Compound & Case & Functional & Remark & Minimum harmonic wavenumber among the band's modes [cm⁻¹] & Highest harmonic frequency in the band [cm⁻¹] \\
\hline
(101) surface of α-cristobalite SiO₂ with 4.9 Q³ silanols/nm² & band of the umbrella of CH3 bonded to Si (2 modes per cell) at the reacting site after the step O-H* + SiMe3(OMe) → O-SiMe2(OMe)* + CH4, cell covering 1.6 square nanometres & r²SCAN+rVV10 & such values missed their lab check in r2SCAN+rVV10; the product may have lower forms & 1277 & 1284 \\